Computed values

When interstitial F near the interface of amorphous Al2O3 on amorphous InGaZn4O7 (0.1 Å into the amorphous Al2O3 from interface 1, bonded to 1 Al + 1 Zn at charge +1, bonded to 2 Al at charge -1) is calculated with r2SCAN meta-GGA (remark: one site in one model; includes a wider rearrangement of the stack; involves a charge at which the stack's own anions bond to each other; the defect moves or rebonds away from this site; not converged with the cell's size; the same calculation in HSE06 missed its lab check), the defect effective U parameter centered on charge state 0 is 0.42 eV. When a near-interfacial C_i defect in the SiO2-on-4H-SiC(1-100) structure (1.2 Å into amorphous SiO2 from interface 2, bonded to 1 C + 3 Si at charge +2 and to 4 Si at charge -2) is calculated with HISS (remark: one site in one model; includes a wider rearrangement of the stack; the defect moves or rebonds away from this site; not converged with the cell's size; the same calculation in HSE06 missed its lab check), the defect effective U parameter centered on charge state 0 is 0.28 eV and the defect effective U parameter centered on charge state -1 is 1.75 eV. When interstitial O near the orthorhombic Hf0.5Zr0.5O2(100)/amorphous SiO2 interface (amorphous SiO2 layer, 4.4 Å away from interface 1, bonded to 2 silicon atom(s) when the charge is 0 and 2 when it is -2) is calculated with HISS (remark: one site in one model; the defect moves or rebonds away from this site; not converged with the cell's size; its depth differs with its charge; the same calculation in HSE06 missed its lab check), the defect effective U parameter centered on charge state -1 is 1.84 eV. We ran r2SCAN meta-GGA on V_N near the Si3N4/GaN(1-100) interface (3.4 Å deep in GaN, measured from interface 2, 4-fold coordinated by Ga) (remark: one site in one model; the same calculation in HSE06 missed its lab check) and found that its defect effective U parameter centered on charge state 0 is 0.20 eV. When interstitial O near the SiO2/Si0.5Ge0.5(001) interface, with Si0.5Ge0.5 strained to match Si (amorphous SiO2 layer, 0.3 Å away from interface 1, bonded to 2 silicon atom(s) when the charge is 0 and 2 when it is -2) is calculated with TASK (remark: one site in one model; its rebonding leaves an atom further out short of a bond; the same calculation in HSE06 missed its lab check), the defect effective U parameter centered on charge state -1 is -2.76 eV. We ran HSE06 hybrid DFT on substitutional W on an Hf site near the amorphous HfO2/amorphous SiO2 interface (site in the amorphous HfO2 film, 0.3 Å off interface 2, CN = 7 (O)) (remark: one site in one model; not converged with the cell's size; this method missed its lab check) and found that its defect effective U parameter centered on charge state +1 is 0.68 eV and its defect effective U parameter centered on charge state 0 is 0.82 eV. When the N_O defect near the Al2O3-on-GaN(0001) interface (1.8 Å inside the a-Al2O3 layer, measured from interface 2 with the N-face (000-1) of GaN, site bonded to 3 Al atoms) is calculated with TASK (remark: one site in one model; includes a wider rearrangement of the stack; the same calculation in HSE06 missed its lab check), the defect effective U parameter centered on charge state +2 is 0.91 eV and the defect effective U parameter centered on charge state +1 is -0.21 eV. When a threefold-coordinated In atom (two P neighbors, one O neighbor, one dangling bond) near the HfO2/In-terminated InP(001) interface (depth 1.0 Å in InP from interface 2, between its lower cation-terminated (001) face and HfO2) is calculated with HSE06 hybrid DFT (remark: one site in one model; the carrier is trapped on other atoms nearby; a charge may be bound only by the small cell; this method failed its lab check on Si and SiC), the defect effective U parameter centered on charge state 0 is -0.16 eV. When an Al vacancy near the interface of Si3N4 on the polar faces of Al0.25Ga0.75N (Al0.25Ga0.75N (000-1) N-face against Si3N4, interface 2, 1.4 Å into Al0.25Ga0.75N, site bonded to 4 N) is calculated with TASK (remark: one site in one model; includes a wider rearrangement of the stack; a broken-symmetry spin state; the same calculation in HSE06 missed its lab check), the defect effective U parameter centered on charge state +1 is 0.63 eV and the defect effective U parameter centered on charge state 0 is 0.12 eV. We ran HSE06 hybrid DFT on near-interfacial O_i defect in an a-HfO2/a-InGa3Zn2O8 stack (on the amorphous InGa3Zn2O8 side of interface 1 at 0.3 Å, 1 O + 2 Zn neighbours in the +1 state and 2 Hf + 2 Zn in the -2 state) (remark: one site in one model; includes a wider rearrangement of the stack; this method missed its lab check) and found that its defect effective U parameter centered on charge state -1 is -0.81 eV. We ran TASK on gallium vacancy in the vicinity of the interface between a pseudomorphic Al0.25Ga0.75N layer and GaN(0001) (GaN (000-1) N-face against Al0.25Ga0.75N, interface 2, 1.6 Å into GaN, site bonded to 4 N) (remark: one site in one model; the defect moves or rebonds away from this site; the same calculation in HSE06 missed its lab check) and found that its defect effective U parameter centered on charge state +3 is 1.25 eV. We ran HISS on substitutional N on an O site near the amorphous Al2O3/amorphous InGaZnO4 interface (at a depth of 0.6 Å in amorphous InGaZnO4 from interface 2, with 1 Al, 1 Ga and 1 In nearest neighbors) (remark: one site in one model; includes a wider rearrangement of the stack; not converged with the cell's size; an unsure charge correction; its depth differs with its charge; the same calculation in HSE06 missed its lab check) and found that its defect effective U parameter centered on charge state +4 is 0.63 eV and its defect effective U parameter centered on charge state +3 is -0.77 eV. We ran HISS on near-interfacial O_i defect in an a-HfO2/a-In2O3 stack (amorphous HfO2 layer, 3.1 Å away from interface 1, bonded to 3 hafnium atom(s) when the charge is 0 and 3 when it is -2) (remark: one site in one model; includes a wider rearrangement of the stack; the defect moves or rebonds away from this site; not converged with the cell's size; its depth differs with its charge; the same calculation in HSE06 missed its lab check) and found that its defect effective U parameter centered on charge state -1 is -1.78 eV. When an In monovacancy near the interface of Al2O3-capped, As-terminated In0.5Ga0.5As(001) (in In0.5Ga0.5As, 8.4 Å off interface 2, lower face (001) of In0.5Ga0.5As terminated by As against Al2O3, bonded to 4 As) is calculated with TASK (remark: one site in one model; the defect moves or rebonds away from this site; not converged with the cell's size; a broken-symmetry spin state; the same calculation in HSE06 missed its lab check), the defect effective U parameter centered on charge state 0 is -0.79 eV. We ran HISS on substitutional Zn on an Si site near the amorphous SiO2/amorphous InGaZnO4 interface (site in the amorphous SiO2 film, 0.5 Å off interface 2, CN = 4 (O)) (remark: one site in one model; includes a wider rearrangement of the stack; involves a charge at which the stack's own anions bond to each other; not converged with the cell's size; the same calculation in HSE06 missed its lab check) and found that its defect effective U parameter centered on charge state -1 is 0.57 eV. When the H interstitial near the amorphous HfO2/monolayer MoS2 interface (0.4 Å into monolayer MoS2 from interface 2, bonded to 1 O in charge state +1 and to 1 S in charge state -1) is calculated with HISS (remark: one site in one model; the same calculation in HSE06 missed its lab check), the defect effective U parameter centered on charge state 0 is -2.63 eV. When O_i in a-In-Ga-O (In:Ga = 3:1) (where the defect of charge 0 is a peroxide species, first O coordinated to Ga at 2.07 Å and In at 2.25 and 2.61 Å, second to In at 2.05 and 2.19 Å) is calculated with HSE06 hybrid DFT (remark: a learned potential made the glass; not checked against measurements, and a related check on crystals missed; a single hole may be bound too weakly; one site in one model; includes a lasting rearrangement of the glass; a lower form of another sort isn't counted), the defect correlation energy U_eff is -0.50 eV. We ran r2SCAN meta-GGA on interstitial hydrogen near the HfO2/Ge(001) heterointerface (0.2 Å into the amorphous HfO2 from interface 1, the upper (001) face of Ge against HfO2, bonded to 1 O at charge +1, bonded to 1 O at charge -1) (remark: one site in one model; includes a wider rearrangement of the stack; the H stays a proton, with its electrons on the stack's own atoms; not converged with the cell's size; the same calculation in HSE06 missed its lab check) and found that its defect effective U parameter centered on charge state 0 is -0.40 eV. When interstitial hydrogen close to the interface between Al2O3 and Al0.25Ga0.75N(0001) (5.0 Å into the Al0.25Ga0.75N from interface 2, the N face, (000-1), of Al0.25Ga0.75N against Al2O3, bonded to 1 N at charge +1, bonded to 2 Al + 1 Ga at charge -1) is calculated with TASK (remark: one site in one model; the same calculation in HSE06 missed its lab check), the defect effective U parameter centered on charge state 0 is -2.63 eV. When C on Si's site near the interface of SiO2 on Si3N4 (1.8 Å into the amorphous SiO2 from interface 2, at a site bonded to 1 N + 3 O) is calculated with HSE06 hybrid DFT (remark: one site in one model; includes a wider rearrangement of the stack; its depth differs with its charge; this method missed its lab check), the defect effective U parameter centered on charge state -1 is -2.72 eV. We ran HISS on a missing Si atom close to the Si3N4/Si(111) heterointerface (7.0 Å into Si from interface 1, 4-fold Si-coordinated site) (remark: one site in one model; a nearby site is lower; a lower state of another sort isn't counted; not converged with the cell's size; the same calculation in HSE06 missed its lab check) and found that its defect effective U parameter centered on charge state -1 is 0.53 eV. We ran HSE06 hybrid DFT on interstitial O in amorphous In-Ga-Zn oxide (In:Ga:Zn = 1:3:6) (at a site where it rests at charge 0 as a peroxide ion, with O bonded to Zn at 1.96 Å, Zn at 1.98 Å, and O bonded to Zn at 2.01 Å, Zn at 2.07 Å) (remark: a learned potential made the glass; not checked against measurements, and a related check on crystals missed; a single hole may be bound too weakly; one site in one model; includes a lasting rearrangement of the glass) and found that its defect correlation energy U_eff is -0.75 eV. When near-interfacial O_i defect in an a-Al2O3/a-SiO2 stack (layer: amorphous Al2O3, distance from interface 1: 2.0 Å, bonded atoms: 1 Al + 1 O (charge +1), 3 Al (charge -2)) is calculated with HSE06 hybrid DFT (remark: one site in one model; includes a wider rearrangement of the stack; not converged with the cell's size; its depth differs with its charge; this method missed its lab check), the defect effective U parameter centered on charge state 0 is 0.96 eV and the defect effective U parameter centered on charge state -1 is -0.17 eV. We ran TASK on Zn on Hf's site near the interface of amorphous HfO2 on amorphous InGaZn4O7 (1.0 Å into the amorphous HfO2 from interface 2, at a site bonded to 7 O) (remark: one site in one model; involves a charge at which the stack's own anions bond to each other; not converged with the cell's size; the same calculation in HSE06 missed its lab check) and found that its defect effective U parameter centered on charge state -1 is -0.46 eV.